{"compound": "Cu₂Sb₃(112̄0) surface", "space_group": "#167", "system": "14.0 Å film", "method": "PBEsol", "WF [eV]": 4.53}
{"compound": "CoPdNi₄(112̄0) surface", "space_group": "#156", "system": "5.1 Å film", "method": "HSE06", "calculated Eg [eV]": 0.00}
{"compound": "PdNb₂Se₆", "space_group": "#12", "system": "neutral antisite Pd on the Se sublattice (site 1 of 3), 45-atom cell, from the pure elements", "method": "r2SCAN+D3(BJ)", "defect formation energy [eV]": 2.13}
{"compound": "PdAuAgIn", "space_group": "I-4m2", "method": "HSE06", "DOS within ~0.4 eV of EF [states/eV per atom]": 0.294}
{"compound": "TaPd₂Cu", "space_group": "#139", "method": "PBEsol", "C13 [GPa]": 176.8, "C33 [GPa]": 342.1, "C44 [GPa]": 107.2, "Poisson's ratio νH in the Hill approximation": 0.340}
{"compound": "SiAsS", "space_group": "#2", "system": "nanosheet, 4 layers", "method": "rev-vdW-DF2", "electron affinity χ [eV]": 4.07}
{"compound": "CaGa2O4", "space_group": "Fd-3m", "system": "neutral Ca vacancy, 28-atom cell", "method": "r2SCAN+D3(BJ)", "net spin magnetisation per cell [μB]": 2, "maximum local spin moment [μB]": 0.476}
{"compound": "Ge2Bi2Te5", "space_group": "R3m", "system": "Zn substituting for Bi (site 2 of 2), 1 in 8", "method": "PET-OMat-S (machine-learned potential)", "remark": "doubtful: it includes the strain energy of another functional's geometry", "substitutional energy [eV]": -0.35}
{"compound": "rock-salt HfC", "space_group": "Fm-3m", "system": "Ru substituting for Hf, 1 in 16", "method": "r2SCAN+SOC", "DOS within ~0.4 eV of EF [states/eV per atom]": 0.280}
{"compound": "Sr₂Au₂Bi(1 1 0) surface", "space_group": "#65", "system": "13.5 Å film", "method": "mTASK", "remark": "doubtful", "WF [eV]": 1.62}
{"compound": "Cs₂In₂As₂O(0 1 0) surface", "space_group": "#12", "system": "4.3 Å film", "method": "HSE06", "surface formation energy [J/m^2]": 0.37}
{"compound": "TiAg₂Al₉", "space_group": "#123", "method": "OFR2", "DOS within ~0.4 eV of EF [states/eV per atom]": 0.408}
{"compound": "orthorhombic PtSi", "space_group": "Pnma", "system": "(110) surface, 9.1 Å film", "method": "HISS", "remark": "doubtful: it includes the strain energy of another functional's geometry", "surface formation energy [J/m^2]": 1.60}
{"compound": "BaSn₂Te₃(1 1 0) surface", "space_group": "#26", "system": "4.1 Å film", "method": "r2SCAN", "electron affinity χ [eV]": 3.33}
{"compound": "HfZrCTe", "space_group": "#186", "system": "neutral antisite Te on the Hf sublattice, 32-atom cell, from the pure elements", "method": "r2SCAN+SOC", "defect formation energy [eV]": 5.81}
{"compound": "U₂SiGeO₈", "space_group": "#82", "method": "PBEsol", "volume [A^3/atom]": 11.6}
{"compound": "MgYLuNi₉", "space_group": "#160", "method": "PBEsol", "Poisson's ratio νH in the Hill approximation": 0.304, "aggregate compressional wave velocity VP [km/s]": 5.407, "isotropic aggregate VS [km/s]": 2.868, "elastic Debye temperature θD [K]": 404.1}
{"compound": "MnCu₅Ge₂", "space_group": "#38", "method": "PBEsol", "remark": "not the ground state", "net magnetization [μ_B/atom]": 0.40}
{"compound": "Ba₆Pd₂Zn(112̄0) surface", "space_group": "#162", "system": "7.9 Å film", "method": "PBEsol", "WF [eV]": 2.25}
{"compound": "Au5Cu4Ge", "space_group": "P4/mmm", "system": "(110) surface, 4.4 Å film", "method": "r2SCAN", "DOS within ~0.2 eV of EF [states/eV per atom]": 0.360}
{"compound": "FeSb2Se4", "space_group": "P-1", "system": "Br substituting for Se (site 2 of 4), 1 in 16", "method": "PBEsol", "remark": "not the ground state; doubtful: the cells may differ in a second way, such as a distortion that only some of them made, so their differences needn't come from the stated change", "DOS within ~0.4 eV of EF [states/eV per atom]": 0.361, "near-EF spin polarization [%]": -62.77, "net spin magnetisation per cell [μB]": 14.97, "maximum local spin moment [μB]": 3.122}
{"compound": "Mg₂Cd₄SeTe₅", "space_group": "#25", "system": "Cu incorporated on the Mg sublattice (site 2 of 2), 1 in 4", "method": "r2SCAN", "substitutional energy [eV]": 2.61}
{"compound": "FrScSe2", "space_group": "P63/mmc", "system": "Ra substituting for Fr, 1 in 8", "method": "PBEsol", "remark": "doubtful", "net spin magnetisation per cell [μB]": 0.263, "maximum local spin moment [μB]": 0.021}
{"compound": "ordered Mg₀.₅Zn₀.₅S(112̄0) surface", "space_group": "#156", "system": "3.9 Å film", "method": "PBEsol", "E_vac − E_VBM [eV]": 6.51}